crystal & space group & theory & result \\
\hline
AgTe$_2$ & Pa$\bar{3}$ & HSE06 with spin-orbit coupling & HSE06+SOC band gap 0.00 eV; topologically nontrivial band gap calculated with HSE06 0.00 eV \\
HfTe$_4$ & P2$_1$/m & HSE06 with spin-orbit coupling & HSE06+SOC band gap 0.33 eV; E$_{inv}$ (HSE06, negative for inverted bands) 0.41 eV; topologically nontrivial band gap calculated with HSE06 0.00 eV \\
Ag2CdSiSe2S2 & C2 & HSE06 with spin-orbit coupling & HSE06+SOC band gap 1.74 eV \\
Ag$_2$In$_2$SeS$_3$ & C2 & HSE06 with spin-orbit coupling & HSE06+SOC band gap 1.23 eV \\
β-silver metavanadate & Cm & HSE06 with spin-orbit coupling & HSE06+SOC band gap 2.71 eV \\